At the WC level, ZrV3 (space group Fm-3m) (remark: doubtful: it includes the strain energy of another functional's geometry) shows an alloy formation energy referenced to the Im-3m phases of vanadium and zirconium of 168.7 meV per atom. At the LDA level, ZrV (space group Pm-3m) (remark: doubtful: it includes the strain energy of another functional's geometry) shows an alloy formation energy referenced to the Im-3m phases of vanadium and zirconium of 227.4 meV per atom.